Nb (Im-3m) (stretched along [100], otherwise unconstrained) was studied in r2SCAN (remark: past the first instability in r2SCAN), where its interatomic distance for the most elongated Nb–Nb neighbor pair under 7.5% tensile strain equals 3.551 Å, its interatomic distance for the most elongated Nb–Nb neighbor pair under 10% tensile strain equals 3.634 Å, its interatomic distance for the most elongated Nb–Nb neighbor pair under 12.5% tensile strain equals 3.716 Å, its interatomic distance for the most elongated Nb–Nb neighbor pair under 15% tensile strain equals 3.799 Å, its interatomic distance for the most elongated Nb–Nb neighbor pair under 17.5% tensile strain equals 3.881 Å and its interatomic distance for the most elongated Nb–Nb neighbor pair under 18.8% tensile strain equals 3.923 Å.